{"formula": "iodine adatom on a free-standing trigonal-prismatic (2H) MoSe₂ monolayer", "xc": "r²SCAN+rVV10 + spin-orbit coupling", "remark": "such values missed their lab check", "transition level above valence band (+1/0) [eV]": -0.22, "transition level below conduction band (+1/0) [eV]": 1.68, "transition level relative to the vacuum level (+1/0) [eV]": -5.70, "transition level above valence band (0/-1) [eV]": 0.91, "transition level below conduction band (0/-1) [eV]": 0.55, "transition level relative to the vacuum level (0/-1) [eV]": -4.57}